Computed values

- α-cristobalite SiO2(101) with 4.9 single silanols per nm², reaction O-Si(SiCl3)Cl2* + H2O + NH3 → O-Si(SiCl3)Cl(OH)* + NH3·HCl (co-reactant's ligand exchange; following O-H* + Si2Cl6 → O-Si(SiCl3)Cl2* + HCl; the grafted Si is bonded to one O of the surface; SiCl3 = trichlorosilyl), 1.63 nm² cell: transition-state theory on RPBE//r²SCAN+rVV10 (remark: r2SCAN+rVV10 missed its lab check on barriers; the products lie above the transition state) log10 of the first-order rate constant in s⁻¹ for barrier crossing from the adsorbed state at 100 °C 7.1, log10 of the first-order rate constant in s⁻¹ for barrier crossing from the adsorbed state at 200 °C 8.2, log10 of the first-order rate constant in s⁻¹ for barrier crossing from the adsorbed state at 300 °C 8.9, log10 of the first-order rate constant in s⁻¹ for barrier crossing from the adsorbed state at 400 °C 9.4